With revTPSS, we obtain for MoO9Sr3Y2 in P-3m1 (at the lattice parameters of Ba3Y2MoO9) a theoretical band gap Eg of 2.00 eV.